Simulation summary

Formula  Symmetry  Method  Theoretical bandgap [eV]
PtPd<sub>3</sub>LaB  P6/mmm, #191  DFT (r2SCAN)  0.00